How well do first-principles methods describe IrSbTe (P213)?

Lattice constant a: calculated: hybrid DFT (HSE06) 6.403 Å; DFT (r2SCAN) 6.447 Å | experiment: 6.397 Å (pyrite type, 298 K, ordered)
Density: calculated: SCAN 11.21 g/cm³; DFT (r2SCAN) 10.94 g/cm³; hybrid DFT (HSE06) 11.17 g/cm³; HSE06+D3 11.6 g/cm³; DFT (PBE) 10.76 g/cm³; r2SCAN+D4 11.06 g/cm³; r2SCAN+rVV10 11.06 g/cm³; optB86b-vdW 10.9 g/cm³ | experiment: 11.2 g/cm³ (pyrite type, 298 K, ordered, X-ray density)